compound; symmetry; method; remark; result; lab value
KHgBiF6; P-6; AM05; doubtful: it includes the strain energy of another functional's geometry; formation energy per atom -2.11 eV/atom; -
ScNb2Zn6; P6/mmm; TM; -; volume 15.4 A^3/atom; -
InAl4P3As2; R3m; DFT (r2SCAN); without LO-TO splitting; highest-frequency Γ mode without LO–TO splitting 464 1/cm; -
Ga4TeSeS2; R3m; rVV10; -; "elastic constant C33 37.89 GPa; elastic constant C44 8.32 GPa; Hill-averaged Poisson ratio 0.273"; -
Ti2PdN; P63/mmc; hybrid DFT (HSE06); doubtful: it includes the strain energy of another functional's geometry; formation energy per atom -1.25 eV/atom; -
Zr2ScFe3Pt6; C2/m; DFT (PBEsol); -; formation energy per atom -0.75 eV/atom; -
AlB2-type MnB2; P6/mmm; DFT (r2SCAN); -; magnetic moment per atom 0.00 Bohr magnetons per atom; saturation moment per atom = 0.0833 μB (AlB2 type, bulk magnetic measurements)
HfSH2; R3m; hybrid DFT (HSE06); -; formation energy per atom -0.98 eV/atom; -